[ωB97M-V//r2SCAN+rVV10] methylated a-SiO₂ (SiOCH model) with 2.8 Si-CH₃ and 1.4 OH per nm², reaction [C4H7O2]* + Ru(EtCp)2 → EtCp* + [C4H7O2]Ru(EtCp) (Ru(EtCp)2 = bis(ethylcyclopentadienyl)ruthenium) at a full inhibitor layer of butanoic acid (bound by nPrCOOH + OH* → C4H7O2* + H2O; 0.7 per nm²), 1.45 nm² surface unit cell (remark: not checked against measurements; a higher saddle may lie on the way; from a constrained structure, not a true saddle; one patch of a glass that a learned potential made; the slab may have a lower form): transition-state energy (relative to the separated reactants) = 2.45 eV, activation barrier (from the adsorbed state) = 3.24 eV
[LAK on r2SCAN geometries] amorphous InGaZnO4 of low density (5.53 g/cm³), O atom (neighbours Zn at 1.96 Å (which has 4 O), Zn at 2.14 Å (4 O), In at 2.14 Å (6 O), In at 2.21 Å (3 O); 2.95 Å from the defect) at an O vacancy (charge 0; the missing O was bonded to 2 In and 1 Zn; nearest metals In at 1.6 Å, In at 1.9 Å, Zn at 3.4 Å, Zn at 3.4 Å and Zn at 3.5 Å) (remark: such values missed their lab check; a learned potential made the glass): quadrupole coupling C_Q of ¹⁷O = 1.91 MHz, field-gradient asymmetry η = 0.46
[r2SCAN + a Boltzmann size-effect model] Ni2ScAl (Fm-3m), (111) top surface, current in that plane and perpendicular to [10-1], single crystal with fully diffuse surfaces (remark: not checked against measurements; its bulk resistivity comes from a calculation that missed its lab check): square-wire resistivity at 295 K (5 nm wide) = 35.0 μΩ cm, square-wire resistivity at 295 K (10 nm wide) = 23.8 μΩ cm, square-wire resistivity at 295 K (20 nm wide) = 18.4 μΩ cm
[TASK on r2SCAN geometries] heavily doped InGaZnO₄ (R3m) in which 3.1×10²¹ yttrium atoms per cm³ replace 25% of the gallium atoms, Ga and Zn on separate crystal planes, periodically arranged neutral dopants, cell fixed to the undoped r2SCAN one, spin-orbit interaction omitted (remark: the same calculation in HSE06 missed its lab check): computed change in the band gap on doping (between the host-like band edges) = 0.200 eV
[HSE06 on r2SCAN geometries] amorphous In-Ga oxide (In:Ga = 1:2), In atom (neighbours O at 2.06, 2.10, 2.14, 2.15 and 2.16 Å; nearest metal Ga at 3.13 Å; 3.86 Å from the defect) at an O vacancy (charge +1; the missing O was bonded to 1 In and 2 Ga; nearest metals In at 2.1 Å, Ga at 2.3 Å, Ga at 2.4 Å, In at 3.1 Å and Ga at 3.5 Å) (remark: not checked against measurements; a learned potential made the glass; this method's Ga and In couplings were 30 to 70% too small in two measured radicals; the isotropic part lacks core polarization; this form is never the stable one in HSE06): isotropic ¹¹⁵In hyperfine coupling = 64.5 MHz, principal ¹¹⁵In hyperfine value (smallest in size) = 63.8 MHz, principal ¹¹⁵In hyperfine value (middle in size) = 64.2 MHz, principal ¹¹⁵In hyperfine value (largest in size) = 65.6 MHz
[TASK] interstitial oxygen near the interface between amorphous Al₂O₃ and bixbyite In₂O₃(001), at a depth of 1.9 Å in amorphous Al₂O₃ from interface 2, bonded to 2 Al + 1 In for q = +2 and to 4 Al for q = -2 (remark: one site in one model; the defect moves or rebonds away from this site; its depth differs with its charge; the same calculation in HSE06 missed its lab check): effective correlation energy U (charge 0) = 1.55 eV, effective correlation energy U (charge -1) = -0.05 eV
[r2SCAN+rVV10] vacuum-separated HfO₂ (110) slab containing 4 cation planes and constructed from the tetragonal structure (space group P42/nmc), indices referred to a 3.6 × 3.6 × 5.2 Å cell, in-plane lattice parameters optimized, as-cut areas used, clean surfaces, symmetry-constrained (remark: not checked against measurements; keeps its phase only while its symmetry is held): surface energy (mean of both faces) = 2.43 J/m², energy relative to the bulk monoclinic (P21/c) phase = 1113.8 meV per cation, magnitude of the difference between its faces' vacuum levels = 0.00 eV
[RPBE//rev-vdW-DF2] TaCp(NH)(CO) adsorbed on N-terminated ε-TaN(10-11) (remark: the same calculation in rev-vdW-DF2 missed its lab check): formation energy (against Ta(s), CH4(g), H2O(g), NH3(g) and H2(g)) = 5.19 eV
[HSE06 + transition-state theory with a kT/h prefactor] germanium dangling bond with three silicon neighbors near the interface between SiO₂ and relaxed Si₀.₇₅Ge₀.₂₅(001), 0.5 Å into the Si0.75Ge0.25 from interface 2, total charge +1, reaction: Ge-H + H in a bond of the channel → bare Ge + H2 (remark: one path at one site in one model; the reactants have a lower arrangement; this method missed its lab check): log10 of the zero-point-corrected forward rate per second (at 125 °C) = 2.4, log10 of the zero-point-corrected forward rate per second (at 400 °C) = 6.9
[optB88-vdW//r2SCAN+rVV10] native copper oxide modeled as Cu₂O(100) with 5.6 bridging OH nm⁻², HfCl4 adsorbed on a full inhibitor layer of aniline (bound by aniline + OH* → C6H6N* + H2O; 4.2 per nm²), less one molecule per cell,, 1.43 nm² surface unit cell (remark: not checked against measurements): molecular adsorption energy (negative if bound) = -1.24 eV
[B2GP-PLYP-D3(BJ)//ωB97X-D3(BJ)] the gas-phase dissociative electron attachment e⁻ + GaFI → GaI + F⁻ (remark: not checked against measurements): thermochemical threshold energy at 0 K = -0.08 eV
[HSE06] interstitial O near the interface of amorphous HfO2 on amorphous SiO2, 1.8 Å into the amorphous HfO2 from interface 2, bonded to 4 Hf at charge +2, bonded to 2 Hf + 1 Si at charge -2 (remark: one site in one model; a metastable level; includes a wider rearrangement of the stack; the defect moves or rebonds away from this site; not converged with the cell's size; this method missed its lab check; includes rebonding): vertical level above valence band of amorphous HfO2 (charge +1 to 0) = 3.05 eV, relaxation energy after the vertical transition (charge +1 to 0) = 2.09 eV, mass-weighted displacement ΔQ between the charge states (+1/0) = 9.1 amu^½ Å